DFT results

formula; space group; theory; result
Co6ZrP4; P-6m2; SevenNet-0 (machine-learned potential); "shear modulus (Hill average) 61.47 GPa; Young's modulus (Hill average) 166.8 GPa; elastic constant C11 273.2 GPa; elastic constant C12 151.1 GPa; elastic constant C13 161.0 GPa; elastic constant C33 257.4 GPa"
Hf4B3C; Pm-3m; PET-OMAD-S (machine-learned potential); "shear modulus (Hill average) 113.0 GPa; Young's modulus (Hill average) 282.5 GPa; elastic constant C11 421.7 GPa; elastic constant C12 71.92 GPa; elastic constant C44 83.70 GPa; Poisson's ratio (Hill average) 0.250"
Pt3Ir2CuAl6; Cmmm; PET-OMat-S (machine-learned potential); "shear modulus (Hill average) 59.58 GPa; Young's modulus (Hill average) 161.1 GPa; Poisson's ratio (Hill average) 0.352; longitudinal speed of sound in a polycrystal 4.729 km/s; transverse speed of sound in a polycrystal 2.260 km/s; elastic Debye temperature 312.6 K"
Ge6SSe3Te2; P3m1; PET-MAD-S 1.6 (machine-learned potential); "shear modulus (Hill average) 22.39 GPa; Young's modulus (Hill average) 54.52 GPa; elastic constant C11 84.82 GPa; elastic constant C12 23.24 GPa; elastic constant C13 23.11 GPa; elastic constant C33 27.48 GPa"